Relaxed structures from a DFT study of these cases:
- Pt on Si's site with added H near the interface of SiO2 on Si(001)
- Pt on Si's site near the interface of SiO2 on Si(001)

They can include metastable forms and reference structures, such as a clean host or a free molecule. Learned potentials proposed many of the starting structures, and made any amorphous part.

A periodic cell (H7O86PtSi165, charge +1), relaxed in r2SCAN:
259
Lattice="12.1738 0 0 0 12.1738 0 -0.3008 0.1299 29.8115" pbc="T T T"
O 5.971 6.084 0.097
Si 9.358 11.262 0.102
O 3.806 1.404 0.204
Si 2.46 8.96 0.392
Si 2.256 0.939 0.525
O 10.412 10.095 0.468
Si 4.483 5.564 0.63
Si 11.726 7.688 0.623
Si 7.113 10.579 0.617
Si 5.286 1.938 0.682
Si 11.904 3.924 0.717
Si 7.46 6.628 0.663
Si 9.556 3.295 0.878
O 9.882 0.309 1.014
Si 2.319 10.997 1.665
Si 3.516 7.353 1.814
Si 6.111 0.095 1.909
Si 1.111 2.451 1.936
Si 7.202 8.604 1.921
Si 10.904 9.444 1.913
Si 8.412 4.976 2.026
Si 12.099 5.88 1.976
Si 4.821 3.749 2.061
Si 9.659 1.409 2.208
Si 0.511 10.435 3.149
Si 4.168 11.579 3.129
Si 1.762 6.658 3.248
Si 5.323 8.026 3.227
Si 2.915 3.159 3.3
Si 9.036 9.112 3.323
Si 7.798 0.706 3.421
Si 11.577 1.804 3.439
Si 6.641 4.298 3.401
Si 10.243 5.571 3.377
Si 3.541 1.24 4.546
Si 1.12 8.568 4.529
Si 5.989 6.196 4.628
Si 4.745 9.824 4.61
Si 10.87 3.698 4.687
Si 2.361 4.935 4.71
Si 9.647 7.361 4.75
Si 8.436 10.983 4.661
Si 12.121 12.129 4.708
Si 7.199 2.495 4.779
Si 1.776 0.631 6
Si 5.324 1.852 6.009
Si 0.517 4.327 6.034
Si 4.199 5.548 6.025
Si 7.793 6.755 6.049
Si 11.517 7.994 6.006
Si 2.926 9.178 5.957
Si 6.581 10.39 5.995
Si 10.257 11.584 6.035
Si 9.056 3.09 6.072
Si 5.975 0.039 7.37
Si 9.667 1.254 7.396
Si 1.14 2.475 7.353
Si 4.772 3.698 7.368
Si 8.418 4.923 7.405
Si 12.096 6.157 7.376
Si 3.563 7.374 7.362
Si 7.189 8.583 7.39
Si 10.87 9.781 7.402
Si 2.354 10.991 7.362
Si 7.813 0.657 8.721
Si 11.499 1.889 8.739
Si 2.955 3.093 8.723
Si 10.264 5.544 8.733
Si 1.75 6.75 8.73
Si 9.021 9.177 8.745
Si 0.524 10.432 8.733
Si 4.16 11.591 8.741
Si 6.588 4.289 8.755
Si 5.377 7.956 8.761
Si -0.077 0.083 10.11
Si 3.564 1.269 10.084
Si 7.236 2.478 10.104
Si 10.902 3.731 10.105
Si 2.369 4.918 10.09
Si 5.979 6.117 10.135
Si 9.601 7.334 10.092
Si 1.111 8.583 10.056
Si 4.775 9.779 10.113
Si 8.418 11.017 10.09
Si 5.404 1.852 11.437
Si 11.435 7.991 11.387
Si 2.918 9.145 11.438
Si 10.242 11.665 11.436
Si 1.748 0.697 11.474
Si 9.073 3.12 11.455
Si 0.583 4.335 11.48
Si 4.147 5.483 11.528
Si 7.814 6.693 11.506
Si 6.595 10.404 11.465
Si 10.795 9.802 12.732
Si 6.006 0.064 12.832
Si 9.688 1.323 12.82
Si -0.002 6.256 12.757
Si 7.155 8.545 12.785
Si 2.328 10.986 12.755
Si 1.201 2.529 12.893
Si 4.851 3.643 12.852
Si 8.486 4.883 12.901
Si 3.473 7.349 12.855
Si 0.486 10.312 14.045
Si 8.969 9.209 14.107
Si 4.149 11.546 14.121
Si 7.848 0.755 14.171
Si 11.52 1.917 14.204
Si 10.42 5.551 14.176
Si 5.337 7.948 14.19
Si 3.097 2.988 14.28
Si 6.635 4.227 14.283
Pt 1.762 6.473 14.279
Si 9.712 7.41 15.404
Si 1.076 8.461 15.397
Si 8.38 11.065 15.444
Si -0.083 12.153 15.407
Si 6 6.135 15.506
H 2.919 6.37 15.543
Si 4.795 9.783 15.546
Si 10.973 3.743 15.623
Si 3.606 1.06 15.661
Si 7.192 2.399 15.768
Si 2.728 4.735 15.849
Si 7.964 6.604 16.659
Si 2.843 9.248 16.744
Si 10.31 11.419 16.711
Si 11.282 8.426 16.826
Si 6.456 10.933 16.795
Si 1.781 12.194 16.826
Si 8.945 3.581 16.901
Si 5.564 1.056 17.017
Si 0.713 4.282 16.981
O 8.348 5.09 17.145
Si 4.553 5.403 17.205
O 10.833 9.941 17.191
O 2.239 10.679 17.261
O 0.504 5.725 17.688
H 10.077 0.095 17.909
H 5.243 4.303 17.939
O 7.836 7.638 17.908
O 3.074 8.25 18.032
O 0.978 3.218 18.184
O 6.904 10.172 18.189
O 1.315 0.642 18.257
O 11.425 7.828 18.331
O 9.313 3.138 18.432
Si 4.185 7.234 18.674
Si 7.026 8.685 18.831
Si 11.793 6.362 18.882
O 5.52 8.115 18.965
Si 1.582 2.008 19.07
O 10.448 5.498 19.054
Si 4.615 1.343 19.217
O 3.192 2.171 19.229
Si 9.721 4.172 19.628
O 4.334 12.006 19.794
O 3.73 6.673 20.13
O 5.612 2.139 20.212
O 0.51 6.455 20.203
O 7.838 8.803 20.215
O 8.422 4.651 20.43
O 0.795 1.921 20.478
O 10.801 3.417 20.525
H 2.141 11.011 20.591
O 6.07 5.715 20.807
O 10.586 0.865 21.137
O 7.996 1.456 21.056
O 8.727 11.133 21.115
Si 3.478 11.392 21.055
Si 11.546 2.176 21.212
Si 4.695 6.349 21.404
Si 6.562 2.032 21.521
Si 7.285 4.933 21.526
H 2.055 8.648 21.503
Si 8.119 9.696 21.54
Si 9.104 0.431 21.643
Si 0.578 6.951 21.738
O 4.173 10.074 21.683
O 11.352 7.702 22.04
O 1.859 7.885 22.049
O 6.76 3.518 22.122
O 3.366 0.359 22.194
O 5.087 7.696 22.196
O 4.003 5.235 22.34
O 6.706 9.846 22.298
O 9.183 9.023 22.531
O 5.873 1.079 22.647
Si 5.233 9.251 22.588
O 11.782 2.62 22.747
O 0.728 5.639 22.663
O 7.8 5.852 22.757
Si 4.346 1.139 23.215
O 3.898 2.683 23.175
O 9.975 4.555 23.2
Si 10.405 8.246 23.223
O 9.009 0.524 23.256
Si 3.869 4.228 23.598
Si 10.992 3.489 23.867
Si 8.973 5.648 23.855
O 9.782 7.024 24.092
Si 1.056 5.281 24.201
O 11.288 9.166 24.227
O 4.978 9.43 24.184
O 2.445 4.489 24.301
O 11.277 0.226 24.458
Si 9.825 0.92 24.586
O 4.241 0.442 24.678
O 5.036 4.501 24.694
O 10.069 2.507 24.752
O -0.103 4.292 24.765
O 1.114 6.65 25.038
O 1.685 11.998 24.951
O 4.806 7.048 25.119
O 8.392 5.124 25.259
Si 5.43 8.503 25.441
O 7.057 8.494 25.591
Si 0.209 12.162 25.601
Si 11.172 9.388 25.839
Si 3.075 12.276 25.752
O 9.032 0.429 25.88
Si 4.942 5.622 25.86
O 9.577 9.436 26.091
O -0.25 10.759 26.308
O 0.304 1.329 26.549
Si 1.104 7.377 26.48
O 2.251 8.52 26.489
O 11.852 8.142 26.639
Si 8.062 9.265 26.611
O 2.9 1.398 26.718
Si 7.748 5.076 26.733
O 6.28 5.748 26.749
O 3.297 11.005 26.719
O 3.668 5.272 26.77
O 7.434 10.745 26.823
O 4.81 8.973 26.867
O 7.457 3.55 27.165
Si 3.314 9.477 27.24
Si 8.255 12.092 27.177
Si 1.548 1.938 27.44
O 1.744 3.558 27.603
O 1.372 6.216 27.6
O 7.25 1.035 27.752
Si 2.467 5.016 27.809
O 8.731 5.868 27.757
O 8.161 8.466 28.012
Si 7.274 2.52 28.387
O 9.313 11.742 28.351
Si 8.735 7.151 28.78
O 3.014 9.384 28.832
O 1.26 1.224 28.871
H -0.166 4.298 29.122
O 5.881 2.629 29.227
H 6.021 10.49 29.189
O 8.548 2.799 29.338
O 3.15 5.157 29.276
O 10.263 7.426 29.316
O 0.663 8.468 29.808

A periodic cell (H7O86PtSi165, charge +1), relaxed in r2SCAN:
259
Lattice="12.1738 0 0 0 12.1738 0 -0.3008 0.1299 29.8115" pbc="T T T"
O 0.988 8.318 0.004
O 5.994 6.061 0.108
Si 9.381 11.239 0.106
O 3.836 1.378 0.216
Si 2.484 8.94 0.4
Si 2.284 0.915 0.536
O 10.438 10.077 0.476
Si 4.505 5.543 0.639
Si 11.749 7.667 0.629
Si 7.136 10.555 0.626
Si 5.314 1.912 0.698
Si 11.931 3.899 0.729
Si 7.483 6.608 0.674
Si 9.583 3.273 0.887
O 9.9 0.291 1.013
Si 2.347 10.972 1.679
Si 3.541 7.331 1.825
Si 6.138 0.068 1.923
Si 1.139 2.424 1.946
Si 7.225 8.58 1.934
Si 10.928 9.421 1.92
Si 8.436 4.953 2.035
Si 12.125 5.858 1.981
Si 4.844 3.726 2.072
Si 9.684 1.384 2.214
Si 4.197 11.549 3.145
Si 5.348 7.999 3.243
Si 0.537 10.406 3.159
Si 2.941 3.129 3.314
Si 1.787 6.63 3.258
Si 9.062 9.086 3.331
Si 7.828 0.679 3.432
Si 11.606 1.77 3.444
Si 6.666 4.272 3.413
Si 10.27 5.545 3.383
Si 1.146 8.539 4.54
Si 3.567 1.208 4.56
Si 6.015 6.168 4.644
Si 4.776 9.794 4.632
Si 10.901 3.667 4.686
Si 2.386 4.906 4.722
Si 8.465 10.955 4.672
Si -0.028 12.097 4.719
Si 7.227 2.468 4.791
Si 9.673 7.334 4.757
Si 1.799 0.596 6.013
Si 5.352 1.818 6.022
Si 0.541 4.294 6.044
Si 4.224 5.515 6.039
Si 11.542 7.962 6.016
Si 2.951 9.144 5.972
Si 6.619 10.361 6.016
Si 10.283 11.55 6.05
Si 9.094 3.059 6.073
Si 7.824 6.727 6.06
Si 9.692 1.223 7.404
Si 1.16 2.439 7.362
Si 4.799 3.661 7.38
Si 8.46 4.889 7.403
Si -0.053 6.127 7.387
Si 3.589 7.341 7.376
Si 7.23 8.551 7.414
Si 10.898 9.746 7.418
Si 2.376 10.954 7.379
Si 6.003 12.182 7.39
Si 7.842 0.634 8.737
Si 2.974 3.052 8.729
Si 6.637 4.252 8.743
Si 1.773 6.711 8.744
Si 11.519 1.854 8.753
Si 10.294 5.516 8.751
Si 5.41 7.929 8.766
Si 9.068 9.141 8.784
Si 0.546 10.39 8.754
Si 4.181 11.555 8.758
Si 3.572 1.229 10.098
Si 7.259 2.454 10.122
Si 10.92 3.698 10.117
Si 2.397 4.874 10.093
Si 6.039 6.077 10.101
Si 9.656 7.29 10.147
Si 1.143 8.54 10.082
Si 4.796 9.741 10.131
Si 8.443 10.993 10.105
Si -0.063 12.216 10.123
Si 5.408 1.832 11.442
Si 1.753 0.64 11.493
Si 9.091 3.111 11.482
Si 0.609 4.277 11.489
Si 4.232 5.442 11.46
Si 7.832 6.675 11.523
Si 11.514 7.935 11.467
Si 2.946 9.101 11.464
Si 6.614 10.391 11.47
Si 10.258 11.636 11.459
Si 9.689 1.303 12.839
Si 4.845 3.627 12.842
Si 0.044 6.114 12.83
Si 3.532 7.211 12.809
Si 7.165 8.541 12.794
Si 10.791 9.758 12.76
Si 2.327 10.93 12.79
Si 5.99 12.219 12.832
Si 1.194 2.467 12.906
Si 8.49 4.879 12.936
Si 8.962 9.197 14.142
Si 0.443 10.342 14.077
Si 4.123 11.573 14.145
Si 7.817 0.765 14.159
Si 11.499 1.907 14.244
Si 10.415 5.559 14.235
Si 5.332 7.959 14.174
Si 3.055 3.069 14.271
Si 6.608 4.226 14.29
Pt 1.746 6.947 14.292
Si 8.333 11.081 15.428
Si 2.47 5.01 15.501
Si 5.987 6.163 15.488
H 0.521 7.116 15.522
Si 9.735 7.447 15.491
Si -0.14 12.138 15.472
Si 3.578 1.143 15.636
Si 4.743 9.782 15.551
Si 10.935 3.734 15.667
Si 7.161 2.399 15.769
Si 0.879 8.713 15.758
Si 7.941 6.603 16.67
Si 1.763 0.144 16.819
Si 6.412 10.932 16.785
Si 10.179 11.517 16.776
Si 8.9 3.571 16.916
Si 0.685 4.416 16.938
Si 2.835 9.388 16.886
Si 5.527 1.063 17.01
Si 4.271 5.64 16.975
O 8.299 5.082 17.149
Si 11.1 8.619 17.08
O 2.337 10.872 17.355
O 10.495 10.067 17.492
H 4.619 4.341 17.631
O 0.371 5.854 17.637
H 9.919 0.355 17.834
O 7.826 7.642 17.917
O 1.24 0.841 18.192
O 1.143 3.439 18.166
O 3.048 8.453 18.215
O 6.869 10.174 18.177
O 9.253 3.13 18.451
O 11.28 7.903 18.525
Si 4.127 7.309 18.681
Si 7.012 8.692 18.831
Si 11.703 6.394 18.912
Si 1.603 2.158 19.046
O 10.378 5.499 19.049
O 5.517 8.097 18.972
Si 4.62 1.354 19.222
O 3.212 2.199 19.253
Si 9.666 4.173 19.636
O 4.336 12.021 19.805
O 3.717 6.647 20.106
O 5.643 2.136 20.201
O 0.469 6.394 20.205
O 7.833 8.825 20.207
O 0.789 2.049 20.438
O 8.377 4.651 20.447
O 10.754 3.441 20.537
H 2.142 11.019 20.593
O 6.045 5.707 20.825
O 10.61 0.881 21.127
O 8.019 1.479 21.077
O 8.732 11.149 21.111
Si 3.477 11.404 21.06
Si 11.543 2.217 21.201
Si 4.668 6.35 21.399
Si 6.571 2.029 21.527
H 1.994 8.659 21.47
Si 8.125 9.709 21.534
Si 9.129 0.442 21.642
Si 7.253 4.93 21.552
Si 0.567 6.923 21.729
O 4.181 10.093 21.691
O 11.344 7.673 22.044
O 1.847 7.871 21.997
O 6.737 3.512 22.148
O 3.354 0.366 22.203
O 5.06 7.704 22.178
O 3.973 5.247 22.349
O 6.713 9.839 22.3
O 9.198 9.034 22.516
O 5.874 1.061 22.635
Si 5.234 9.254 22.586
O 11.783 2.642 22.741
O 0.747 5.628 22.67
O 7.777 5.847 22.78
Si 4.351 1.136 23.215
O 3.916 2.683 23.171
O 9.97 4.564 23.206
Si 10.402 8.242 23.22
O 9.041 0.515 23.256
Si 3.869 4.225 23.599
Si 10.991 3.499 23.869
Si 8.963 5.65 23.865
O 9.76 7.033 24.094
Si 1.066 5.272 24.21
O 11.296 9.154 24.223
O 4.992 9.422 24.186
O 2.444 4.462 24.314
O 11.306 0.233 24.461
Si 9.849 0.916 24.589
O 4.257 0.44 24.68
O 5.041 4.502 24.689
O 10.077 2.506 24.752
O -0.107 4.299 24.773
O 1.141 6.642 25.044
O 1.706 11.988 24.959
O 4.819 7.043 25.123
O 8.401 5.115 25.271
Si 5.446 8.497 25.444
O 7.072 8.483 25.595
Si 0.23 12.155 25.607
Si 11.187 9.376 25.836
Si 3.096 12.268 25.759
O 9.06 0.415 25.883
Si 4.953 5.616 25.862
O 9.594 9.421 26.095
O -0.236 10.749 26.303
Si 1.123 7.367 26.486
O 2.269 8.512 26.5
O 0.325 1.316 26.564
O 11.87 8.132 26.637
Si 8.079 9.251 26.616
O 2.923 1.39 26.726
Si 7.757 5.065 26.745
O 3.318 10.997 26.727
O 3.679 5.264 26.772
O 6.288 5.736 26.754
O 7.455 10.734 26.825
O 4.829 8.966 26.871
O 7.468 3.54 27.179
Si 3.334 9.469 27.248
Si 8.282 12.077 27.18
Si 1.571 1.925 27.452
O 1.762 3.546 27.615
O 1.388 6.206 27.607
O 7.279 1.022 27.757
Si 2.484 5.005 27.816
O 8.742 5.856 27.767
O 8.18 8.454 28.018
Si 7.3 2.504 28.397
O 9.336 11.717 28.354
Si 8.754 7.139 28.788
O 3.037 9.371 28.841
O 1.289 1.206 28.881
H -0.14 4.268 29.133
O 5.911 2.604 29.244
H 6.041 10.466 29.2
O 8.578 2.783 29.343
O 3.172 5.145 29.282
O 10.284 7.41 29.321

A periodic cell (H7O86PtSi165, charge +1), relaxed in r2SCAN:
259
Lattice="12.1738 0 0 0 12.1738 0 -0.3008 0.1299 29.8115" pbc="T T T"
O 0.961 8.337 0.009
O 5.967 6.083 0.108
Si 9.356 11.262 0.113
O 3.801 1.402 0.218
Si 2.456 8.96 0.406
Si 2.251 0.937 0.538
O 10.408 10.093 0.478
Si 4.479 5.563 0.641
Si 11.723 7.687 0.635
Si 7.109 10.579 0.627
Si 5.281 1.935 0.696
Si 11.899 3.923 0.729
Si 7.457 6.627 0.672
Si 9.552 3.293 0.891
O 9.88 0.306 1.028
Si 2.314 10.996 1.68
Si 3.513 7.352 1.826
Si 6.106 0.093 1.921
Si 1.106 2.449 1.948
Si 7.199 8.603 1.931
Si 10.899 9.444 1.923
Si 8.408 4.975 2.037
Si 12.095 5.879 1.987
Si 4.816 3.748 2.073
Si 9.655 1.407 2.221
Si 4.165 11.577 3.142
Si 5.32 8.024 3.239
Si 0.506 10.434 3.162
Si 2.91 3.157 3.312
Si 1.758 6.656 3.26
Si 9.032 9.11 3.333
Si 7.794 0.704 3.433
Si 6.637 4.296 3.412
Si 10.239 5.569 3.388
Si 11.574 1.802 3.452
Si 1.116 8.566 4.541
Si 3.537 1.238 4.558
Si 5.985 6.194 4.64
Si 4.741 9.821 4.622
Si 10.865 3.696 4.699
Si 2.356 4.933 4.722
Si 8.432 10.98 4.673
Si 12.117 12.127 4.721
Si 7.195 2.494 4.791
Si 9.643 7.359 4.761
Si 1.772 0.628 6.012
Si 5.32 1.849 6.022
Si 0.512 4.324 6.047
Si 4.195 5.545 6.036
Si 11.513 7.991 6.018
Si 2.922 9.175 5.969
Si 6.577 10.387 6.007
Si 10.252 11.581 6.048
Si 9.051 3.087 6.084
Si 7.789 6.751 6.06
Si 5.971 0.035 7.381
Si 9.662 1.25 7.409
Si 1.134 2.472 7.366
Si 4.768 3.694 7.38
Si 8.413 4.92 7.417
Si 12.09 6.154 7.388
Si 3.558 7.37 7.373
Si 7.184 8.579 7.402
Si 10.866 9.778 7.414
Si 2.35 10.987 7.374
Si 7.808 0.653 8.734
Si 2.95 3.089 8.735
Si 10.259 5.54 8.746
Si 1.745 6.747 8.742
Si 0.52 10.428 8.745
Si 11.494 1.885 8.752
Si 6.583 4.285 8.767
Si 5.372 7.952 8.773
Si 9.017 9.172 8.756
Si 4.156 11.587 8.753
Si -0.082 0.079 10.122
Si 3.559 1.265 10.096
Si 7.231 2.474 10.116
Si 10.896 3.727 10.119
Si 2.363 4.914 10.101
Si 5.973 6.113 10.146
Si 9.596 7.329 10.105
Si 1.106 8.578 10.068
Si 4.77 9.773 10.124
Si 8.413 11.011 10.101
Si 5.399 1.848 11.449
Si 11.431 7.984 11.4
Si 2.913 9.14 11.45
Si 10.238 11.657 11.447
Si 1.744 0.692 11.487
Si 9.066 3.117 11.467
Si 0.577 4.33 11.493
Si 4.141 5.479 11.539
Si 7.807 6.689 11.518
Si 6.59 10.397 11.476
Si 10.79 9.794 12.746
Si 5.999 0.057 12.841
Si 9.681 1.315 12.828
Si -0.009 6.25 12.771
Si 7.149 8.539 12.799
Si 2.322 10.98 12.767
Si 1.196 2.524 12.905
Si 4.845 3.64 12.862
Si 8.477 4.878 12.915
Si 3.467 7.344 12.868
Si 8.964 9.2 14.121
Si 0.481 10.304 14.058
Si 4.143 11.541 14.132
Si 7.841 0.747 14.177
Si 11.512 1.906 14.212
Si 10.412 5.544 14.189
Si 5.329 7.943 14.205
Si 3.094 2.984 14.292
Si 6.623 4.225 14.298
Pt 1.756 6.47 14.292
Si 9.706 7.402 15.42
Si 1.069 8.457 15.416
Si -0.089 12.145 15.418
Si 5.989 6.133 15.528
Si 8.375 11.06 15.453
Si 10.959 3.728 15.629
H 2.91 6.369 15.559
Si 4.788 9.779 15.56
Si 3.601 1.055 15.671
Si 7.178 2.388 15.771
Si 2.721 4.732 15.86
Si 7.958 6.595 16.677
Si 10.304 11.414 16.724
Si 11.274 8.422 16.844
Si 2.836 9.248 16.76
Si 6.453 10.927 16.804
Si 1.775 12.194 16.836
Si 8.928 3.563 16.904
Si 5.557 1.049 17.029
Si 0.701 4.272 16.978
O 8.326 5.072 17.145
Si 4.541 5.397 17.231
O 10.822 9.935 17.208
O 2.234 10.68 17.274
O 0.474 5.724 17.661
H 10.071 0.093 17.919
O 7.842 7.622 17.934
H 5.234 4.3 17.964
O 3.073 8.252 18.052
O 0.973 3.226 18.194
O 6.909 10.163 18.194
O 1.308 0.65 18.261
O 11.411 7.818 18.349
O 9.282 3.112 18.436
Si 4.186 7.241 18.693
Si 7.033 8.681 18.846
Si 11.758 6.336 18.866
O 10.406 5.477 19.006
O 5.527 8.11 18.979
Si 1.578 2.014 19.077
Si 4.605 1.34 19.227
O 3.189 2.179 19.231
Si 9.704 4.155 19.619
O 4.32 12.009 19.805
O 5.606 2.14 20.216
O 0.454 6.361 20.201
O 3.724 6.73 20.181
O 7.835 8.811 20.235
O 8.417 4.64 20.438
O 0.793 1.927 20.485
O 10.801 3.421 20.513
H 2.136 10.997 20.603
O 6.079 5.726 20.806
O 10.581 0.876 21.145
O 7.992 1.467 21.068
O 8.72 11.145 21.131
Si 3.466 11.384 21.069
Si 11.543 2.185 21.214
H 2.44 7.966 21.169
Si 4.722 6.358 21.432
Si 6.553 2.033 21.528
Si 7.285 4.93 21.534
Si 8.127 9.703 21.559
Si 9.101 0.443 21.656
Si 0.556 6.95 21.702
O 4.217 10.094 21.69
O 1.739 8.04 21.825
O 6.742 3.523 22.128
O 11.332 7.658 22.071
O 3.358 0.358 22.205
O 5.089 7.705 22.228
O 6.728 9.838 22.343
O 4.018 5.242 22.353
O 9.203 9.035 22.537
Si 5.244 9.268 22.614
O 5.869 1.078 22.652
O 11.78 2.64 22.745
O 0.78 5.665 22.658
O 7.792 5.85 22.765
Si 4.34 1.137 23.222
O 3.902 2.686 23.183
O 9.973 4.571 23.209
Si 10.402 8.24 23.244
O 9.011 0.543 23.269
Si 3.879 4.229 23.611
Si 10.998 3.507 23.871
Si 8.962 5.653 23.87
O 9.752 7.036 24.12
Si 1.073 5.301 24.198
O 11.294 9.155 24.242
O 4.976 9.439 24.209
O 2.456 4.499 24.312
O 11.279 0.232 24.469
Si 9.831 0.935 24.598
O 4.241 0.448 24.689
O 5.045 4.506 24.706
O 10.084 2.521 24.762
O -0.094 4.317 24.757
O 1.129 6.667 25.042
O 1.687 11.999 24.965
O 4.803 7.053 25.137
O 8.38 5.115 25.268
Si 5.43 8.507 25.462
O 7.057 8.494 25.607
Si 0.21 12.164 25.611
Si 3.077 12.278 25.764
O 9.036 0.447 25.893
Si 4.943 5.625 25.875
Si 11.176 9.387 25.852
O 9.581 9.436 26.103
O -0.249 10.76 26.317
Si 1.109 7.381 26.49
O 2.255 8.525 26.508
O 0.303 1.33 26.561
Si 8.065 9.267 26.623
O 2.901 1.399 26.732
Si 7.745 5.077 26.746
O 11.857 8.142 26.654
O 3.302 11.008 26.733
O 3.67 5.265 26.782
O 6.278 5.753 26.765
O 7.441 10.75 26.827
O 4.813 8.974 26.89
O 7.452 3.553 27.182
Si 8.258 12.099 27.186
Si 3.317 9.483 27.259
Si 1.547 1.937 27.453
O 1.741 3.557 27.617
O 1.373 6.215 27.604
O 7.247 1.036 27.763
Si 2.466 5.013 27.819
O 8.731 5.872 27.763
O 8.163 8.472 28.026
Si 7.269 2.519 28.401
O 9.312 11.746 28.362
Si 8.733 7.153 28.79
O 3.013 9.391 28.85
O 1.257 1.222 28.883
H -0.171 4.296 29.134
O 5.877 2.626 29.241
H 6.018 10.491 29.198
O 3.146 5.158 29.287
O 10.261 7.425 29.328
O 8.544 2.795 29.352
